First-principles data

Formula; Symmetry; Case; Theory; Remark; Result
NbTa4Ti3C4; P3m1; neutral interstitial Ta, supercell of 48 atoms; r2SCAN+SOC; -; DOS near EF (about ±0.4 eV) 0.510 states/eV per atom
Ni15CoFe4; P4/mmm; -; GGA-PBEsol; -; "DOS near EF (about ±0.4 eV) 0.982 states/eV per atom; spin polarization around the Fermi energy -64.66 %; Voigt–Reuss–Hill shear modulus 108.6 GPa; Hill Young's modulus EH 280.8 GPa; C11 319.1 GPa; C12 182.6 GPa"
Ta2ScBa3O9; P-3m1; F at the O position (next to 2 Ta), 1/18 substitution; vdW-DF2; -; DOS near EF (about ±0.4 eV) 0.281 states/eV per atom
GaPd2Sc2; Immm; neutral Ga-on-Pd antisite defect, supercell of 30 atoms; HSE; -; DOS near EF (about ±0.4 eV) 0.465 states/eV per atom
dizirconium carbide; P-3m1; neutral Zr vacancy, supercell of 27 atoms; TM; -; DOS near EF (about ±0.4 eV) 0.813 states/eV per atom
Sn4Sr3Sb; I4/mcm; La at the Sr position (11-fold site), 1/12 substitution; HISS; -; DOS near EF (about ±0.4 eV) 0.354 states/eV per atom
Co7V; Fm-3m; neutral vanadium vacancy, supercell of 32 atoms; r2SCAN+rVV10; doubtful; "DOS near EF (about ±0.4 eV) 0.788 states/eV per atom; spin polarization around the Fermi energy -65.78 %; net μ_spin per cell 42.88 Bohr magnetons; largest on-site spin moment 2.049 Bohr magnetons"
Co5IrCu2Al6; Pm; -; r²SCAN; -; "DOS near EF (about ±0.4 eV) 0.541 states/eV per atom; spin polarization around the Fermi energy -38.84 %; largest on-site spin moment 2.013 Bohr magnetons"
Nb4Ta3N7; Amm2; O at the N position (site 1 of 7), dopant: O, 14.3%; HSE; -; DOS near EF (about ±0.4 eV) 0.133 states/eV per atom
Sr2FeNiO6; Fm-3m; neutral Ni vacancy, 40-atom cell; GGA-PBEsol; -; "DOS near EF (about ±0.4 eV) 0.703 states/eV per atom; net μ_spin per cell 16.91 Bohr magnetons; largest on-site spin moment 2.493 Bohr magnetons"
CuAu; P-3m1; Ag at the Cu position, 1/18 substitution; r2SCAN+rVV10; -; DOS near EF (about ±0.4 eV) 0.297 states/eV per atom
SnGaInPt3La3; Pm; -; HSE12s; -; DOS near EF (about ±0.4 eV) 0.495 states/eV per atom
IrGe4; P3_121; Mo at the Ir position, 1/6 substitution; HSE; -; DOS near EF (about ±0.4 eV) 0.253 states/eV per atom
Heusler Co2MnSi; -; Ag at the Si position, 1/8 substitution; r²SCAN; -; "DOS near EF (about ±0.4 eV) 0.429 states/eV per atom; spin polarization around the Fermi energy 41.44 %; net μ_spin per cell 37.7 Bohr magnetons; largest on-site spin moment 3.230 Bohr magnetons"
Au4GeBi2; P2_1/m; neutral Bi vacancy (next to 6 Au and 1 Ge), supercell of 28 atoms; GGA-PBEsol; -; DOS near EF (about ±0.4 eV) 0.406 states/eV per atom
MgY2CoC; P4/mmm; Pd substituting for Co, 1 in 6; rev-vdW-DF2; -; DOS near EF (about ±0.4 eV) 0.634 states/eV per atom